Computed values

Calculations on ordered Cd₀.₅Zn₀.₅Te [R3m, rhombohedral] (-2% (0001) biaxial strain) with HSE06@PBE yield a theoretical smallest direct gap of 1.590 eV. With HSE06 hybrid DFT, we obtain for KInMo₂O₈ [P3̄m1, trigonal] (in the unit cell of RbInMo₂O₈) a theoretical smallest direct gap of 5.783 eV. Calculations on InF3 [R-3c] (-2% biaxial strain in the (0001) plane) with DFT-LDA yield a theoretical smallest direct gap of 3.856 eV. Measurements on unstrained InF3 (R-3c) find a band gap of 8.2 eV. With HSE06+D3, we obtain for AuS2Br [C2221] a theoretical smallest direct gap of 1.661 eV.